{"formula": "bixbyite In2O3", "sg": "Ia-3", "case": "Ge on In's site next to N on O's site, charge +3, spin 1/2, on the In site with 6 O at a mean 2.19 Å, about C1 symmetry, nucleus: In with 6 O at 2.11 to 2.30 Å, 3.21 Å from the atom with the most spin", "xc": "HSE", "quadrupole coupling eQVzz/h of ¹¹⁵In [MHz]": 177, "field-gradient asymmetry η": 0.31, "net spin on the atom (in its Voronoi cell) [electrons]": 0.008, "net s spin on the atom (in its PAW sphere) [electrons]": 0.003, "net p spin on the atom (in its PAW sphere) [electrons]": 0.004, "net d spin on the atom (in its PAW sphere) [electrons]": 0.004}
{"formula": "InGaZnO4", "sg": "P2/m", "case": "v_In–W_In complex, Ga and Zn ordered in rows, charge +2, spin 1, on the In site with 6 O at a mean 2.19 Å and the In site with 6 O at a mean 2.19 Å, about C2 symmetry, nucleus: In with 6 O at 2.13 to 2.21 Å, 2.19 Å from the atom with the most spin", "xc": "PBEsol on HSE06 geometries", "quadrupole coupling eQVzz/h of ¹¹⁵In [MHz]": 162, "net spin on the atom (in its Voronoi cell) [electrons]": -0.008}